Calculated properties

1. WSe$_2$ (2H polytype, P63/mmc) containing 5.0×10²⁰ Cl atoms per cm³ on 1.56% of its Se lattice sites, bulk layered structure, periodically repeated neutral impurities, r2SCAN+rVV10 lattice of the pure host, spin-orbit coupling not included: TASK on r2SCAN+rVV10 geometries (remark: not checked against measurements; its carriers are neither clearly free nor bound) share of the conduction band edge on Cl 1.9 %, spin splitting of the conduction band edge (minority minus majority) 0.047 eV
2. CH$_3$CH$_2$OH* + I* → CH$_3$CH$_2$O* + HI* over Mo(110) at an I precoverage of 5.3 per nm², slab cell with a surface area of 1.12 nm²: RPBE//rev-vdW-DF2 (remark: not checked against measurements; the layer rearranges into a higher form than its reference, and a lower one may exist) reaction energy (each species adsorbed separately) 1.13 eV
3. the reaction Ta(CH3OH)(CH3O)2(NH2)* → Ta(CH3O)2(NH2)* + CH3OH* on N-terminated ε-TaN(10-11): harmonic transition-state theory on r2SCAN+rVV10//rev-vdW-DF2 (remark: the same calculation in rev-vdW-DF2 missed its lab check on barriers) log10 of the forward rate constant in s⁻¹ (200 °C) 10.8, log10 of the forward rate constant in s⁻¹ (300 °C) 11.6, log10 of the forward rate constant in s⁻¹ (400 °C) 12.2, log10 of the backward rate constant in s⁻¹ (300 °C, per site at unit coverages) 4.2
4. (001)-(2×1) surface of Ge, clean away from the reaction site, reaction AsH2* → AsH* + H* (decomposition of an adsorbed fragment; the group's H moves to a surface Ge atom that is bonded to its site, and its As atom bonds to a surface Ge atom that is bonded to its site) at neighbouring atoms of two dimers in one row (Ge-AsH2 and Ge-H), in-plane supercell area 2.56 nm²: RPBE//r2SCAN+rVV10 (remark: not checked against measurements) reaction energy -0.04 eV, reaction energy (to the product, at the best site found) -0.37 eV
5. the gas-phase dissociation SnF4(OH2) → SnF4 + H2O: CCSD(T)//ωB97X-D3(BJ) (remark: not checked against measurements) bond dissociation energy at 0 K 0.68 eV
6. tetragonal SrTiO3 (space group I4/mcm), Os on Ti's site, charge 0, spin 1, about C1 symmetry: hybrid DFT (HSE06) (remark: some of the distortion may be the host's own) net spin on all the O atoms 0.58 electrons, net spin on all the Os atoms 1.37 electrons, net spin on all the Sr atoms 0.01 electrons, net spin on all the Ti atoms 0.04 electrons
7. gallium vacancy near the heterointerface of pseudomorphic Al$_{0.25}$Ga$_{0.75}$N grown on GaN(0001), 4.2 Å into GaN from interface 2, N-face GaN (000-1) / Al$_{0.25}$Ga$_{0.75}$N, 4-fold N coordination: HISS (remark: one site in one model; the defect moves or rebonds away from this site; a broken-symmetry spin state; the same calculation in HSE06 missed its lab check) effective correlation energy U (charge +1) 1.01 eV
8. the aqueous oxidation of the Si-Si bond of Si(BH3⁻)(SiH3)(OH)-SiH3 (a cluster model of silicon with boron) by H2O2, 3 further explicit waters, etchant at 1 mol/L, a second alternative to the lowest path found, multistep oxidation: ωB97M-V/C-PCM//B3LYP-D4 (remark: this method missed its lab check; rough, as a constrained structure stands in for a saddle) Gibbs energy barrier at 25 °C (largest rise from the reactants or any minimum reached first) 130.8 kJ/mol
9. Ca-doped InP (F-43m, 3.1×10²⁰ cm⁻³, 1.56% of In sites substituted), periodic doping, neutral charge state, lattice vectors held at pristine r2SCAN+rVV10 values, SOC off: LAK on r2SCAN geometries (remark: not checked against measurements) Fermi level below the valence band edge 0.091 eV, Fermi level below the conduction band edge 1.706 eV
10. 4H-SiC (space group P6$_3$mc), Al-C pair (Al$_\text{Si}$–C$_\text{Si}$), most stable configuration of each charge state: DD-r2SCAN (remark: not checked against measurements) relaxation volume (charge -1, Fermi level at the valence band top) -6.0 Å³, relaxation volume (charge -1, Fermi level at the conduction band bottom) -6.5 Å³, slope of the formation energy with tensile biaxial strain in the (001) plane (charge -1, Fermi level at the valence band top) 187 meV/%, slope of the formation energy with tensile strain under uniaxial stress along [100] (charge -1, Fermi level at the valence band top, minimum over orientations) 61 meV/%, slope of the formation energy with tensile strain under uniaxial stress along [100] (charge -1, Fermi level at the valence band top, maximum over orientations) 83 meV/%
11. TiSi (space group Pnma), mode I cleavage on (110), isotypic with FeB, axes ordered b < c < a, fracture between layers 0.47 Å apart, Ti exposed on both fracture faces: DFT (r2SCAN) (remark: not checked against measurements) relaxed work of separation (both faces together, in the 1×1 cell) 3.83 J/m², rigid work of separation (both faces together, unrelaxed) 4.28 J/m², peak traction (in rigid separation) 30.6 GPa, opening at the peak traction 0.52 Å, rigid work of separation per broken bond 0.83 eV
12. BPSG with an atomic ratio B:P:Si = 3:2:14 (modeled as Si$_{28}$B$_6$P$_4$O$_{75}$), reaction Si-O + CH3OH → Si-OCH3 + H-O of one molecule with one Si-O bond, site selected as typical, Si–O distance 1.61 Å, first shell of 4 O for the attacked Si and 2 Si for the leaving O, Si–O–Si = 137°: r2SCAN+rVV10 (remark: not checked against measurements; the glass is a bond-switching model) energy of the molecule beside the bond before it reacts (relative to the free gas and the empty glass) 0.08 eV
13. near-interface V_Ga at HfO$_2$/GaN(0001), 1.6 Å into GaN from interface 2, N-face GaN (000-1) / HfO$_2$, 4-fold N coordination: DFT (r2SCAN) (remark: one site in one model; a metastable level in HSE06; includes a wider rearrangement of the stack; not converged with the cell's size; the same calculation in HSE06 missed its lab check) transition level above valence band of GaN (+3/+2) 0.36 eV, transition level above valence band of GaN (0/-3) 1.78 eV, transition level above valence band of GaN (-2/-3) 1.09 eV
14. reaction Zr(CH3O)(MeCp)2(CH3)* → Zr(cyclo[C(CH3)CHCCHCH])(CH3O)(MeCp)(CH3)* + H* on Al-terminated D023-ZrAl3(110): rev-vdW-DF2 (remark: this method missed its lab check) activation barrier from the adsorbed reactant 0.90 eV, energy of the transition state relative to the gas-phase reactant -0.40 eV
15. amorphous In-Ga-Zn oxide (In:Ga:Zn = 1:2:1), O atom (bonded to 3 Ga; 3.26 Å from the defect) at interstitial H (charge -1; as H on metal; nearest metals Zn at 1.6 Å, Ga at 1.9 Å, Ga at 3.0 Å, Ga at 3.1 Å and Ga at 3.2 Å): DFT (r2SCAN) (remark: such values missed their lab check; a learned potential made the glass; usually not the lowest form at this charge) quadrupole coupling C_Q of ¹⁷O 4.93 MHz, field-gradient asymmetry η 0.60
16. amorphous indium gallium zinc oxide with an atomic ratio of In:Ga:Zn = 2:3:1, O atom (bonded to 1 In and 2 Ga; 2.59 Å from the defect) at an O vacancy holding two H (charge 0; as two H on metals; the missing O was bonded to 1 In and 2 Ga; nearest metals Ga at 1.8 Å, In at 2.2 Å, Ga at 2.4 Å, Ga at 3.4 Å and Ga at 3.8 Å): DFT (r2SCAN) (remark: such values missed their lab check; a learned potential made the glass) quadrupole coupling C_Q of ¹⁷O 4.72 MHz, field-gradient asymmetry η 0.27
17. amorphous indium-zinc oxide (5:1 In:Zn), In atom (bonded to 6 O; to 5 O without the defect; 3.21 Å from the defect) at an O vacancy (charge +2; the missing O was bonded to 2 In and 1 Zn; nearest metals Zn at 2.3 Å, In at 2.5 Å, In at 2.9 Å, Zn at 3.2 Å and In at 3.2 Å): DFT (r2SCAN) (remark: such values missed their lab check, which had only other elements; a learned potential made the glass) quadrupole coupling C_Q of ¹¹⁵In 291 MHz, field-gradient asymmetry η 0.57
18. amorphous In-Ga oxide (In:Ga = 1:1), O atom (neighbours Ga at 1.85 Å (which has 4 O), In at 2.15 Å (5 O), In at 2.22 Å (6 O), In at 2.23 Å (5 O); 1.47 Å from the defect) at an O vacancy (charge +2; the missing O was bonded to 3 In and 1 Ga; nearest metals In at 2.0 Å, In at 2.1 Å, Ga at 2.3 Å, In at 2.5 Å and Ga at 3.3 Å): LAK with a full core hole on r2SCAN geometries (remark: such values missed their lab check; a learned potential made the glass) shift of the onset of the O K-edge absorption (relative to the same atom without the defect) 0.09 eV, shift of the centroid of the O K-edge absorption (relative to the same atom without the defect) 0.27 eV
19. near-interface V_Si in a SiO$_2$/Si$_{0.75}$Ge$_{0.25}$(110) stack (Si$_{0.75}$Ge$_{0.25}$ strained to Si), 0.8 angstroms inside the Si$_{0.75}$Ge$_{0.25}$ from interface 2, at a site with 1 O and 3 Si bonds: TASK (remark: one site in one model; one charge is only metastable; includes a wider rearrangement of the stack; its rebonding leaves an atom further out short of a bond; not converged with the cell's size; the same calculation in HSE06 missed its lab check) transition level above valence band of Si0.75Ge0.25 (+2/+1) -0.51 eV, transition level above valence band of Si0.75Ge0.25 (+2/0) -0.96 eV, transition level above valence band of Si0.75Ge0.25 (+1/0) -1.41 eV
20. InGaZnO$_4$ (amorphous, quench rate = 270 K/ps), O atom (bonded to 1 Ga and 3 Zn; 3.16 Å from the defect) at interstitial H (charge +1; as a hydroxyl; nearest metals Zn at 2.3 Å, Zn at 2.6 Å, In at 2.7 Å, Ga at 2.7 Å and Zn at 2.7 Å): HSE06 on r2SCAN geometries (remark: such values missed their lab check; a learned potential made the glass) quadrupole coupling C_Q of ¹⁷O -2.38 MHz
21. SiO$_2$(101) (α-cristobalite, 4.9 single silanols/nm²), band of the antisymmetric Ru-C stretch of CH bonded to two C and Ru (mixed with the skeletal bend at CH bonded to two C and Ru; one mode per cell) at the reacting site before the step O-Ru(C5H5)* + H2O + H2O → O-Ru(OH)* + CpH + H2O (earlier: RuCp2 binds at O-H and loses Cp as CpH), 1.6 nm² per periodic cell: DFT-PBEsol (remark: not checked against measurements) infrared intensity (per cell, field normal to the surface) 1.3 km/mol
22. amorphous indium gallium zinc oxide with an atomic ratio of In:Ga:Zn = 3:1:1, In atom (bonded to 5 O; 3.84 Å from the defect) at an O vacancy (charge +2; the missing O was bonded to 1 In, 1 Ga and 1 Zn; nearest metals In at 2.1 Å, Ga at 2.1 Å, Zn at 2.4 Å, In at 3.2 Å and Ga at 3.3 Å): DFT (r2SCAN) (remark: such values missed their lab check, which had only other elements; a learned potential made the glass) quadrupole coupling C_Q of ¹¹⁵In -121 MHz, field-gradient asymmetry η 0.35
23. bare Al(111), ordered monolayer of the thiol C11H24OS (R-SH → RS* + ½ H2, R = 11-hydroxyundecyl), 4.84 molecules per nm², 1 per cell: BEEF-vdW on rev-vdW-DF2 geometries (remark: not checked against measurements; a thicker slab binds a little more weakly) reaction energy per molecule (from the uncoated surface and the gas, negative if favourable) -1.61 eV
24. h-BN (space group P63/mmc), N on B's site, at the measured lattice, charge +2: DFT (r2SCAN) (remark: such values missed their lab check) initial-state N 1s binding-energy shift from the perfect crystal (one atom 0.0 Å from the defect's centre) 10.34 eV, initial-state N 1s binding-energy shift from the perfect crystal (mean over 3 atoms 1.3 Å from the defect's centre) 5.62 eV, initial-state N 1s binding-energy shift from the perfect crystal (mean over 3 atoms 2.9 Å from the defect's centre) 2.31 eV, initial-state N 1s binding-energy shift from the perfect crystal (mean over 2 atoms 3.3 Å from the defect's centre) 1.16 eV
25. β-Si3N4(0001) with 6.0 NH2 and 6.0 NH per nm², etch step (*N)2(*NH)Si(OH) + H2O(g) + H2O(g) → (*N)(*NH)Si(OH)2 + *NH + H2O(g) (H2O breaking the Si-N back bond (to *N), with a second H2O as the proton's relay), 1.50 nm² cell: HSE06-D3(BJ)//r2SCAN+rVV10 with a ωB97M-V cluster correction (remark: r2SCAN+rVV10 missed its lab check on barriers; a lower path may exist) activation barrier (from the adsorbed state) 2.12 eV, transition-state energy (relative to the separated reactants) 1.12 eV, reverse barrier (from the adsorbed products) 0.49 eV, overall barrier (largest rise from any state to a later one, desorption included) 2.12 eV
26. O vacancy with 2 N in place of 2 O beside it near the interface of amorphous Al2O3 on β-Ga2O3(-201), 1.1 Å deep, β-Ga$_2$O$_3$ side of interface 1: HISS (remark: one site in one model; a metastable level in HSE06; the same calculation in HSE06 missed its lab check) transition level above valence band of β-Ga2O3 (0/-1) 4.08 eV, transition level above valence band of β-Ga2O3 (-1/-2) 3.92 eV
27. reaction (MeCp)* → cyclo[C(CH2)CHCHCHCH]* + H* on Hf/N-terminated HfN(100): r2SCAN+rVV10//rev-vdW-DF2 (remark: not checked against measurements) reaction energy (each species adsorbed separately) -0.68 eV
28. YAG (Y$_3$Al$_5$O$_{12}$), C atom occupying an Y lattice site: DD-RSH-CAM (remark: this charge state isn't settled) distance from the C atom to its nearest neighbour, O (charge -4) 1.44 Å, displacement of the C atom from the lattice site (charge -4) 2.60 Å, distance from the C atom to its nearest neighbour, O (charge -5) 1.60 Å, displacement of the C atom from the lattice site (charge -5) 2.52 Å
29. CO$_2$ adsorption on clean P4_2/mnm SnO$_2$(110), molecular adsorbate, areal density 0.78 nm⁻²: r2SCAN+rVV10 net Bader charge on the adsorbate -0.17 e, vacuum level shift on adsorption 0.58 eV
30. diffusion of the interstitial O along the coincidence interface of C54 TiSi2(001) with N-terminated wurtzite AlN(000-1), 0.1° twist, 4:9 matching of 2D unit cells, 2.5% and 1.9% strain on the AlN side, axes a, b, c in order of increasing length: RPBE (remark: the same calculation in r2SCAN missed its lab check; an idealized interface) segregation energy from the same defect in bulk TiSi2 (negative if bound) -2.67 eV
31. θ-Al$_2$O$_3$, O vacancy defect, O site with 3 Al ligands, mean bond length 1.79 Å, net spin moment 1 μB when the charge is +1 and 0 μB when it is 0, metastable geometry at charge +1: DD-r2SCAN (remark: one charge is never the lowest (negative U); such values missed their lab check) emission width at 0 K (electron capture at charge +1) 0.74 eV, emission width at 0 K (hole capture at charge 0) 0.74 eV
32. MeOH adsorbed on fluorinated monoclinic ZrO2(001), with 7.5 bridging F per nm², molecular adsorbate, areal density 0.93 nm⁻²: r2SCAN+rVV10 deformation energy of the surface 0.25 eV, deformation energy of the adsorbate 0.03 eV, interaction energy of the deformed adsorbate and surface -1.71 eV, nonlocal dispersion term of the adsorption energy -0.22 eV, zero-point energy change on adsorption 0.08 eV, highest harmonic wavenumber of the adsorbate 3481 cm-1